Computed values

We ran r2SCAN on Gd2Rh2Pd2P3 [I-4m2] and found that its calculated band gap E$_g$ is 0.0 eV. We ran DD-r²SCANH on KLi2PS4 [I-42m] and found that its calculated band gap E$_g$ is 4.5 eV. We ran HSE06 on PdAu2I2Cl2 [P-1] and found that its calculated band gap E$_g$ is 1.9 eV. We ran HSE06 on monoclinic LiAgF$_4$ [C2/m] and found that its calculated band gap E$_g$ is 3.3 eV. We ran r²SCAN+rVV10 on monoclinic P$_4$ON$_6$ [C2] and found that its calculated band gap E$_g$ is 5.1 eV. We ran HSE06 on CaB2O4 [Ama2] and found that its calculated band gap E$_g$ is 8.4 eV. We ran DD-r²SCANH with spin-orbit coupling on Rb2HfTeO6 [Fm-3m] and found that its calculated band gap E$_g$ is 5.1 eV. When Li3TlTiSe4 [P-43m] is calculated with HSE06, the calculated band gap E$_g$ is 3.1 eV.